Within DD-PBE0 on HSE06 geometries, Ta on Zr's site next to Y on Zr's site in monoclinic ZrO2 in P21/c (charge -1, spin 1/2, about C1 symmetry, nucleus: Zr with 7 O at 2.07 to 2.26 Å, 3.46 Å from the atom with the most spin) (remark: hardly checked against measurements for such a metal; the isotropic part lacks core polarization) is found to have a Zr-91 spin-dipolar hyperfine constant A_dip (A∥ = A_iso + 2A_dip) of -0.57 MHz. The W_Hf–Y_Zr pair in HZO in Pc (polar orthorhombic phase, Hf and Zr in alternate (001) planes, charge -1, spin 1, about C1 symmetry, nucleus: Zr with 7 O at 2.04 to 2.25 Å, 3.44 Å from the atom with the most spin) was studied in PBEsol on HSE06 geometries (remark: hardly checked against measurements for such a metal; the isotropic part lacks core polarization), where its Zr-91 spin-dipolar hyperfine constant A_dip (A∥ = A_iso + 2A_dip) equals -0.31 MHz.